Simulation summary

[RPBE on r2SCAN geometries] (0001) plane of graphite, one impact of a neutral 80 eV Ar atom, incident along the normal, aimed at a point 0.1 Å from the middle of the widest gap between the top atoms, on a line that passes 1.32 Å from C at the top and 1.36 Å from C at the top, slab at 0 K, at the moment of the greatest force on the projectile (remark: not checked against measurements; one trajectory, not a mean): E_pot relative to the resting slab plus the isolated projectile = 28.30 eV
[PBEsol on r2SCAN geometries] W(100) without adsorbates, one impact of a neutral 25 eV He atom, incident along the normal, on a line that passes 1.86 Å from W at the top and 1.99 Å from W at the top, slab at 0 K, at the moment of the greatest force on the projectile (remark: not checked against measurements; one trajectory, not a mean): E_pot relative to the resting slab plus the isolated projectile = 21.83 eV
[r2SCAN+rVV10 on r2SCAN geometries] 1L-MoS2, one impact of a neutral 25 eV Xe atom, incident along the normal, aimed at a point 0.1 Å from the highest Mo atom, on a line that passes 1.77 Å from S at the top and 1.80 Å from S at the top, slab at 0 K, at the moment of the greatest force on the projectile (remark: not checked against measurements; one trajectory, not a mean): E_pot relative to the resting slab plus the isolated projectile = 10.64 eV
[r2SCAN+rVV10 on r2SCAN geometries] NH2- and NH-terminated a-Si3N4 (rearranged structure), one impact of a neutral 25 eV He atom, incident along the normal, on a line that passes 1.12 Å from N 4.2 Å below the top and 0.41 Å from Si 5.2 Å below the top, slab at 0 K, at the moment of the greatest force on the projectile (remark: not checked against measurements; the pseudopotentials make the closest collision's repulsion too low; one trajectory, not a mean; a learned potential made the glass): E_pot relative to the resting slab plus the isolated projectile = 13.83 eV
[PBEsol on r2SCAN geometries] Cl-terminated Si0.5Ge0.5(100)-(2×1) (one Cl per dimer atom), one impact of a neutral 50 eV Ar atom, incident along the normal, on a line that passes 1.58 Å from Cl 1.9 Å above the top and 1.82 Å from Si 2.5 Å below the top, slab at 0 K, at the moment of the greatest force on the projectile (remark: not checked against measurements; one trajectory, not a mean): E_pot relative to the resting slab plus the isolated projectile = 26.11 eV
[RPBE on r2SCAN geometries] reconstructed F-terminated amorphous SiO2, one impact of a neutral 25 eV Ar atom, incident along the normal, aimed at a point 0.1 Å from the highest atom, which is F, on a line that passes 0.10 Å from F 0.8 Å above the top and 1.02 Å from Si 0.4 Å below the top, slab at 0 K, at the moment of the greatest force on the projectile (remark: not checked against measurements; one trajectory, not a mean; a learned potential made the glass): E_pot relative to the resting slab plus the isolated projectile = 10.43 eV
[r2SCAN+rVV10 on r2SCAN geometries] bare amorphous Al2O3, one impact of a neutral 35 eV Ar atom, incident along the normal, aimed at a point 0.1 Å from the highest atom, which is O, on a line that passes 0.10 Å from O at the top and 1.49 Å from Al 0.5 Å below the top, slab at 0 K, at the moment of the greatest force on the projectile (remark: not checked against measurements; one trajectory, not a mean; a learned potential made the glass): E_pot relative to the resting slab plus the isolated projectile = 12.39 eV
[PBEsol on r2SCAN geometries] Cl-passivated 2×1 Si(100) surface with each dimer atom capped by a single Cl, one impact of a neutral 50 eV Ar atom, incident at 30° from the normal, on a line that passes 1.19 Å from Cl 1.9 Å above the top and 1.03 Å from Si 1.2 Å below the top, slab at 0 K, at the moment of the greatest force on the projectile (remark: not checked against measurements; one trajectory, not a mean): E_pot relative to the resting slab plus the isolated projectile = 11.63 eV
[PBEsol on r2SCAN geometries] bare Cu(111), one impact of a neutral 25 eV Kr atom, incident along the normal, aimed at a point 0.1 Å from the highest Cu atom, on a line that passes 0.10 Å from Cu at the top and 1.36 Å from Cu 2.1 Å below the top, slab at 0 K, at the moment of the greatest force on the projectile (remark: not checked against measurements; one trajectory, not a mean): E_pot relative to the resting slab plus the isolated projectile = 11.65 eV
[DFT (r2SCAN)] mixed NH2/NH3-terminated AlN(0001), 3:1 NH2:NH3 over the top Al atoms, one impact of a neutral 25 eV Ar atom, incident along the normal, on a line that passes 0.88 Å from H 0.5 Å above the top and 0.77 Å from H 0.3 Å above the top, slab at 0 K, at the moment of the greatest force on the projectile (remark: not checked against measurements; one trajectory, not a mean): E_pot relative to the resting slab plus the isolated projectile = 9.20 eV
[PBEsol on r2SCAN geometries] GaN(0001) surface with Cl at three-quarter coverage with respect to the top Ga layer, one impact of a neutral 50 eV Ar atom, incident along the normal, on a line that passes 1.65 Å from Cl 1.8 Å above the top and 1.91 Å from Cl 1.8 Å above the top, slab at 0 K, at the moment of the greatest force on the projectile (remark: not checked against measurements; one trajectory, not a mean): E_pot relative to the resting slab plus the isolated projectile = 24.09 eV
[r2SCAN+rVV10 on r2SCAN geometries] Ru(0001) without adsorbates, one impact of a neutral 25 eV Kr atom, incident along the normal, on a line that passes 0.77 Å from Ru at the top and 1.30 Å from Ru 2.0 Å below the top, slab at 0 K, at the moment of the greatest force on the projectile (remark: not checked against measurements; one trajectory, not a mean): E_pot relative to the resting slab plus the isolated projectile = 12.62 eV